orthorhombic ordered Si0.125Ge0.875 in Pmm2 by GGA-PBE => longest Si bond length in the first coordination shell 2.451 Å
delta′-niobium nitride, at 10 GPa by GGA-PBEsol => calculated bandgap energy 0.00 eV; vs observed: NbN (δ, cubic, Fm-3m) at ambient pressure: band gap 0 eV (a metal, no gap)
cubic LiZn in Pm-3m by r2SCAN meta-GGA => density of states N(E) averaged over approximately E_F ± 0.2 eV 0.290 states/eV per atom, avg. Fermi velocity v_F 11.21 10⁵ m/s, polycrystalline shear modulus in the Voigt-Reuss-Hill approximation 18.33 GPa, Young's modulus (Voigt–Reuss–Hill average) 47.46 GPa, single-crystal elastic constant C11 41.52 GPa, single-crystal elastic constant C12 37.09 GPa
trigonal ScGe2SbTe5 in P3m1 by GLLB-SC => hole eff. mass (directional harmonic avg.) 0.128 mₑ
Cu3VO4 in I-42m, at 4 GPa by PET-OMat-S (machine-learned potential) => cell volume per atom 11.6 Å³/atom
orthorhombic Fe2Cr in Fmmm by MEAM (force field) => bulk elastic modulus 185 GPa
cubic HTlO2 in Pa-3 by GGA-PBEsol => v_L (polycrystal) 4.531 km/s, v_t (polycrystal) 2.132 km/s, Debye temperature (elastic) 325.9 K
orthorhombic SnIn3 in Cmmm, +0.75% equibiaxial strain in (010) by revPBE => density of states N(E) averaged over approximately E_F ± 0.2 eV 0.472 states/eV per atom, avg. Fermi velocity v_F 9.618 10⁵ m/s
rhombohedral indium sulfide in R-3m by HSE06@PBE => calculated minimum direct energy gap 1.718 eV; vs observed: In2S3 (β, tetragonal, spinel type, I41/amd): smallest direct gap 2.03 eV
Ga3ScAl2N6 in P31m, +1% biaxial strain in the (0001) plane by GGA-PBE => hole eff. mass (directional harmonic avg.) 1.055 mₑ
trigonal Mo2S2SeTe in P3m1, -1% [11-20] uniaxial strain by PBE+D3(BJ) => cell volume per atom 19.2 Å³/atom
orthorhombic Ti2SrCaO6 in Pmm2, -1.5% (001) biaxial strain, out-of-plane dimension fixed by GGA-PBE => E_strained − E_unstrained 6.636 meV/atom, direction-averaged in-plane stress σ_ip (positive for tension) -6.020 GPa